monoclinic KAgSbBr5 (C2/c) | r²SCAN+rVV10 | principal EFG component V_zz at the K site -1.74 ×10²¹ V/m² | K quadrupolar asymmetry parameter η_Q 0.69 | magnitude of C_Q(K) 2.54 MHz | highest zero-field quadrupole resonance frequency of the K nuclei 1.37 MHz | principal EFG component V_zz at the Ag site 3.42 ×10²¹ V/m² | Ag quadrupolar asymmetry parameter η_Q 0.83
monoclinic iridium tin arsenide IrSnAs (P2_1/c) | r²SCAN | principal EFG component V_zz at the Sn site 21.2 ×10²¹ V/m² | Sn quadrupolar asymmetry parameter η_Q 0.16 | principal EFG component V_zz at the As site -8.34 ×10²¹ V/m² | As quadrupolar asymmetry parameter η_Q 0.32 | magnitude of C_Q(As) 62.7 MHz | highest zero-field quadrupole resonance frequency of the As nuclei 31.9 MHz